* intermetallic CrCu8 (space group I4/mmm): MACE-MPA-0 (machine-learned potential) volume 12.4 Å³/atom
* intermetallic La3Ga2 (space group I4/mmm), -1.5% biaxial strain in the (001) plane: SCAN+rVV10 volume 27.5 Å³/atom